First-principles data

SiH4 on (131)-oriented C54 TiSi2 with a mixed Si/Ti terminating layer (crystal axes chosen so that a < b < c) by rev-vdW-DF2 (remark: some starts fell apart, so it may be short-lived) => zero-point energy change on adsorption 0.03 eV, net Bader charge on the adsorbate -0.55 e, work function change on adsorption (one adsorbate per 1.11 nm²) 0.19 eV, highest harmonic wavenumber of the adsorbate 2127 cm-1
wurtzite gallium mononitride, complex of F in an interstitial position and a Ca-on-Ga substitution (F_i–Ca_Ga), charge -1, spin 1/2, about C1 symmetry, nucleus: Ca with 1 F at 2.19 Å and 4 N at 2.22 to 2.40 Å, part of the defect, 2.4 Å from the atom with the most spin by r²SCAN on HSE06 geometries (remark: the isotropic part lacks core polarization) => isotropic ⁴³Ca hyperfine coupling a -5.14 MHz, axial ⁴³Ca hyperfine coupling b (A∥ = a + 2b) -4.11 MHz
transfer of the cyclo-CCHCHCHCH ligand from the Rh adatom of Rh(cyclo-CCHCHCHCH)* to the Rh(100) surface by optB88-vdW//rev-vdW-DF2 (remark: this method puts whole depositions too far uphill; an adsorbate's ring lies on the surface, and has nearly left its metal) => reaction energy (each species adsorbed separately) 0.43 eV
rutile tin(IV) oxide (P42/mnm), Ni-on-Sn substitution (Ni_Sn), charge -2, spin 1, about D2h symmetry, nucleus: Sn with 6 O at 2.01 to 2.09 Å, 3.68 Å from the atom with the most spin, mean of 4 alike by PBEsol on HSE06 geometries (remark: not a gapped ground state in this method) => net spin on the atom (in its Voronoi cell) 0.001 electrons
Zr-N scission by OH⁻ at an oxidized Zr nitride surface (aqueous, cluster model ZrF3-NH2), 3 further explicit waters, etchant at 1 mol/L, hydrolysis by ωB97M-V/SMD//B3LYP-D4 (remark: this method missed its lab check; the metal has fewer neighbors than in many solids, so may react far more easily than its film; the metal may hold too few waters; ωB97M-V's barriers on metals are below measured ones) => gas-phase electronic part of the Gibbs energy barrier at 25 °C 19.3 kJ/mol, continuum solvation part of the Gibbs energy barrier at 25 °C 24.7 kJ/mol, zero-point part of the Gibbs energy barrier at 25 °C 0.2 kJ/mol, thermal enthalpy part of the Gibbs energy barrier at 25 °C -2.0 kJ/mol, entropic (-TΔS) part of the Gibbs energy barrier at 25 °C 5.6 kJ/mol
cubic BN (boron nitride) (F-43m), complex of H in an interstitial position and a Si-on-B substitution (H_i–Si_B), charge +1, spin 1/2, about C3v symmetry by r²SCAN on HSE06 geometries (remark: this charge is never the stable one) => net spin on all the B atoms 0.10 electrons, net spin on all the H atoms 0.46 electrons, net spin on all the N atoms 0.41 electrons, net spin on all the Si atoms 0.03 electrons
orthorhombic MoN (molybdenum mononitride) (Pnma), zinc impurity atoms dissolved, rich limits set by the pure elements or spontaneous vacancies, ignoring other compounds by RPBE on r²SCAN geometries (remark: not checked against measurements; the perfect host can distort, which makes this less sure; this route is in doubt) => equilibrium activation energy of diffusion as an interstitial, from its most stable site (Mo-rich) 7.36 eV, equilibrium activation energy of diffusion as an interstitial, from its most stable site (N-rich) 7.80 eV
adsorbed CH2CCHNH → adsorbed CH2CCHN + adsorbed H on θ-CuAl2(101) with Al/Cu termination by r²SCAN+rVV10//rev-vdW-DF2 (remark: not checked against measurements; the surface itself rearranges) => reaction energy (each species adsorbed separately) 0.26 eV
wurtzite aluminium nitride (P63mc), complex of a vacant Al site and a Ge-on-Al substitution (Va_Al–Ge_Al), charge -1, spin 1/2, about Cs symmetry, nucleus: Al with 4 N at 1.89 to 1.91 Å, 2.79 Å from the atom with the most spin by HSE06 => quadrupole coupling eQVzz/h of ²⁷Al 2.57 MHz, field-gradient asymmetry η 0.07, net spin on the atom (in its Voronoi cell) -0.001 electrons, net p spin on the atom (in its PAW sphere) -0.002 electrons
the aqueous cleavage of the Mo-O bond of MoO2(OH)-OMoO2OH (a cluster model of MoO3) by HF, 3 further explicit waters, etchant at 1 mol/L, a path on which the metal first binds the new group by LC-ωPBE-D3(BJ)/SMD//B3LYP-D4 (remark: this method missed its lab check; the metal has fewer neighbors than in many solids, so may react far more easily than its film; the metal may hold too few waters; ωB97M-V's barriers on metals are below measured ones; forms with a further bridge, which can be much lower, were left out) => Gibbs energy barrier at 25 °C (largest rise from the reactants or any minimum reached first) 38.2 kJ/mol, log10 of the Eyring rate per bond in s⁻¹ (25 °C, 1 mol/L of etchant) 6.1
tetragonal TiAlN2 (I41/amd), interstitial Pd (Pd_i) diffusion, an ordered alloy by optB86b-vdW on r²SCAN geometries (remark: not checked against measurements) => migration barrier (along [100]) 1.69 eV, migration barrier (in all three dimensions) 1.81 eV, solution energy at the highest saddle (against bulk Pd) 10.49 eV
Al(hfac)(CH3)2 adsorbed on Al/Cu-terminated η2-CuAl(001) (axes b < c < a), hfac: hexafluoroacetylacetonate by RPBE//rev-vdW-DF2 (remark: the same calculation in rev-vdW-DF2 missed its lab check) => adsorption energy (negative if bound) -0.69 eV, formation energy (against Al(s), CH4(g), H2O(g), HF(g) and H2(g)) 10.35 eV
2×2 Si(111) (adatoms plus rest atoms), clean, etch step SF4(g) → F (on 1 Si) + SF3 (on 1 Si) (SF4 breaking its S-F bond), 1.54 nm² cell by transition-state theory on RPBE//r²SCAN+rVV10 (remark: not checked against measurements) => log10 of the rate of crossing the barrier in s⁻¹ (from the gas at 1 Torr, per free site, 25 °C) -3.2, log10 of the rate of crossing the barrier in s⁻¹ (from the gas at 1 Torr, per free site, 250 °C) -1.5, log10 of the rate of crossing the barrier in s⁻¹ (from the gas at 1 Torr, per free site, 600 °C) -0.3
hexagonal Al3Ir (P63/mmc), freestanding 1.49 nm thick membrane with (11-20) surface orientation, made, 7 atomic layers, 300 K, current along [1-100] by PBEsol + non-self-consistent spin-orbit coupling on rescaled r²SCAN geometries (remark: not checked against measurements) => ballistic conductance per width 5.94 G₀/nm, ballistic conductance per cross-sectional area 0.308 ×10¹⁵ S/m², ratio to the bulk's ballistic conductance per area 1.18, ratio to the bulk's conductivity (at the same constant relaxation time) 1.11
monoclinic gallium sesquioxide, complex of a Ti-on-Ga substitution and a Be-on-Ga substitution (Ti_Ga–Be_Ga), charge +1, spin 1/2, on the Ga site with 4 O at a mean 1.84 Å and the Ga site with 6 O at a mean 2.00 Å, about Cs symmetry, nucleus: Ga with 4 O at 1.82 to 1.86 Å, 3.24 Å from the atom with the most spin by HSE06 (remark: the isotropic part lacks core polarization) => principal ⁶⁹Ga hyperfine value (smallest in size) -1.18 MHz, principal ⁶⁹Ga hyperfine value (middle in size) -2.50 MHz, principal ⁶⁹Ga hyperfine value (largest in size) -2.75 MHz
reaction Ir(MeCp)(chd)* → Ir(chd)* + (MeCp)* on Ir(211) precovered with 7.7 NH per nm², 1.82 nm² cell, chd: 1,3-cyclohexadiene by r²SCAN+rVV10//rev-vdW-DF2 (remark: the same calculation in rev-vdW-DF2 missed its lab check on clean surfaces' barriers; the barrier may be far too high, as the path may not begin at the reactant's lowest pose; it binds differently on the clean surface) => energy of the transition state less that on the clean surface, both relative to the gas 2.91 eV